We ran r2SCAN on K2CuMn2S4H (Aem2, #39) and found that its theoretical energy gap is 2.02 eV.

We ran r2SCAN on the (110) surface of Fe2Sc (Fd-3m, #227) and found that its surface energy is 2.07 J/m2.

We ran HSE06 on SbCN2S2F6 (P-1, #2) and found that its theoretical energy gap is 3.36 eV.

We ran r2SCAN on Ir6SrBaNaKGe6 (Pmm2, #25) and found that its bulk modulus B is 55 GPa.

When PtRh2Zr (P4/mmm, #123) is calculated with r2SCAN, the heat of formation is -0.91 eV/atom.

We ran r2SCAN on SnAl2Si2 (P3, #143) and found that its net magnetic moment μ is 0.00 μB/atom.

When CoC (Fm-3m) is calculated with r2SCAN+rVV10, the net magnetic moment μ is 0.22 μB/atom.

We ran r2SCAN+rVV10 on MgNi5As4 (P-1) and found that its heat of formation is -0.32 eV/atom.